DFT results

* (0001)-oriented α-Al2O3 with its surface hydroxylated to 15.3 bridging OH per nm², Al atom (in C2H5Al; bonded to C, and to 3 O of the surface) of the adsorbed product of the step O-H* + O-AlEt2* → (O)2AlEt* + C2H6 (earlier: AlEt3 monomer binds at O-H and loses Et as C2H6), coverage 0.73 per nm²: r²SCAN on r²SCAN+rVV10 geometries (remark: the product may have lower forms) Bader atomic charge q(Al) in the electronic ground state 2.40 e, atoms-in-molecules (AIM) charge on Al with the core vacancy present and its charge counted 2.71 e, screening electrons gained by the adsorbate with the core hole (Bader count, which overstates charge transfer) 0.36